DFT results

tetragonal FeRh2Pt (space group I-4m2), (100) surface plane, 3.8 Å thick film / vdW-DF2 / magnetization M: 1.0 μ_B/atom
tetragonal SmCoSb2 (space group P4/nmm), (100) surface plane, 4.3 Å thick film / PBEsol / magnetization M: 1.3 μ_B/atom